First-principles data

| Formula | Case | Functional | Remark | Result |
|---|---|---|---|---|
| gaseous (CF3)2CO | name: hexafluoroacetone | ωB97X-D3(BJ) | - | shortest C-F bond length 1.325 Å; longest C-F bond length 1.337 Å; C-C bond length 1.555 Å; C-O bond length 1.188 Å |
| gaseous 2-C4F8⁻ | doublet, anion of: (E)-octafluoro-2-butene | ωB97X-D3(BJ) | the ion is twisted about the double bond | shortest C-F bond length 1.348 Å; longest C-F bond length 1.421 Å; shortest C-C bond length 1.376 Å; longest C-C bond length 1.468 Å |
| gaseous n-C3F7OCF=CF2⁻ | doublet, anion of: perfluoro(propyl vinyl ether) | ωB97X-D3(BJ) | - | shortest C-F bond length 1.330 Å; longest C-F bond length 1.397 Å; shortest C-C bond length 1.465 Å; longest C-C bond length 1.561 Å; shortest C-O bond length 1.328 Å; longest C-O bond length 1.461 Å |
| gaseous CH2FCF2 | name: 1,1,2-trifluoroethyl radical | ωB97X-D3(BJ) | - | shortest C-F bond length 1.328 Å; longest C-F bond length 1.394 Å; C-C distance 1.489 Å; C-H bond length 1.092 Å |
| gaseous C3F8⁺ | doublet, cation of: octafluoropropane | ωB97X-D3(BJ) | - | shortest C-F bond length 1.281 Å; longest C-F bond length 1.318 Å; shortest C-C bond length 1.584 Å; longest C-C bond length 2.109 Å |
| gaseous CF3COOH⁺ | doublet, cation of: trifluoroacetic acid | ωB97X-D3(BJ) | - | shortest C-F bond length 1.282 Å; longest C-F bond length 1.291 Å; C-C distance 1.845 Å; shortest C-O bond length 1.177 Å; longest C-O bond length 1.274 Å; O-H bond length 0.981 Å |
| gaseous CF3CH2CHF2⁺ | doublet, cation of: 1,1,1,3,3-pentafluoropropane | ωB97X-D3(BJ) | the ion is at best metastable | shortest C-F bond length 1.278 Å; longest C-F bond length 1.333 Å; shortest C-H bond length 1.090 Å; longest C-H bond length 1.104 Å; shortest C-C bond length 1.528 Å; longest C-C bond length 1.896 Å |
| gaseous CF3CH=CHF⁻ | doublet, anion of: (E)-1,3,3,3-tetrafluoropropene | ωB97X-D3(BJ) | the ion is at best metastable | shortest C-F bond length 1.374 Å; longest C-F bond length 1.426 Å; C-H bond length 1.089 Å; shortest C-C bond length 1.412 Å; longest C-C bond length 1.436 Å |
| gaseous CF3C≡CF | name: tetrafluoropropyne | ωB97X-D3(BJ) | - | shortest C-F bond length 1.271 Å; longest C-F bond length 1.341 Å; shortest C-C bond length 1.190 Å; longest C-C bond length 1.467 Å |